Calculations on Ag_i in rutile O2Sn (in the lowest-energy configuration along its migration path) with DFT-HSE06 (remark: not checked against measurements) yield a lowest principal value of the elastic dipole (positive if it expands the crystal) (charge +1, Fermi level at the valence band top) of 12.4 eV, a middle principal value of the elastic dipole (positive if it expands the crystal) (charge +1, Fermi level at the valence band top) of 18.1 eV and a highest principal value of the elastic dipole (positive if it expands the crystal) (charge +1, Fermi level at the valence band top) of 18.1 eV.
Calculations on an ordered monolayer of the sulfonic acid C8H18O3S (R-SO3H → RSO3* + H*, R = octyl, H* on a surface anion) on bare (110) surface of RuO2 (2.55 molecules per square nanometre, with 1 in the computational cell) with BEEF-vdW on rev-vdW-DF2 geometries (remark: not checked against measurements; r2SCAN+rVV10's magnetism here may be an artefact; without spin, though the layer may be magnetic) yield a reaction energy per molecule (from the uncoated surface and the gas, negative if favourable) of -3.01 eV.
With a mean-field microkinetic model on RPBE//rev-vdW-DF2 (worse than guessing on published processes), we obtain for three-reactant thermal ALD of molybdenum on the Mo(110) facet, with a Mo(C6H6)2 dose, then an O3 dose, then a H2 dose (doses: 10 Pa for 2 s then 100 Pa for 10 s then 100 Pa for 10 s, with 5 s purges) (remark: this model missed its lab check; the model has no sink for the precursor's carbon, so any that stays limits growth; saturation is unsure, as dense layers rebuild the surface; self-limited growth; the precursor alone deposits more if its residues can form a compound) a net Mo growth per cycle (300 °C) of 28 atoms/nm² and a net Mo growth per cycle (400 °C) of 28 atoms/nm².
With DFT-HSE06, we obtain for the F_O–Ti_Hf complex in ordered Hf0.5Zr0.5O2 (space group No. 7) (polar orthorhombic phase, Hf and Zr in alternate (001) planes, charge -1, spin 1, on the O site with 2 Hf and 1 Zr at a mean 2.11 Å, about C1 symmetry) a net spin on all the F atoms of 0.03 electrons, a net spin on all the Hf atoms of 0.02 electrons, a net spin on all the O atoms of 0.22 electrons, a net spin on all the Ti atoms of 1.65 electrons and a net spin on all the Zr atoms of 0.07 electrons.